Calculated properties

one-shot HSE06 on r²SCAN+rVV10 orbitals and geometries gives a free-standing (001) film of 6 cation layers cut from polar orthorhombic (Pca21) HfO2 (polar axis c, 1×2 cell, with 3 × (F⁻ added on the positive face and O replaced by F on the negative face) per 52 Å² cell) (remark: not checked against measurements; it may have no barrier to the lower form; only metastable; the k-mesh can miss a band edge) an EA (negative polar face) of 2.66 eV.

one-shot HSE06 on r²SCAN+rVV10 orbitals and geometries predicts that a 8-cation-layer (11-20) free-standing slab of La2O3 in the hexagonal P-3m1 phase (indexed on a 3.9 × 3.9 × 6.1 Å cell, with 4 H2O taken up on each face per 41 Å² cell) (remark: not checked against measurements; some molecules are loosely bound and turn easily; sensitive to the arrangement of H; the k-mesh can miss a band edge) has an EA (bulk band edge, higher-vacuum-level surface) of 0.93 eV and a depth of the bulk conduction band minimum below vacuum on the lower-vacuum-level side of 0.75 eV.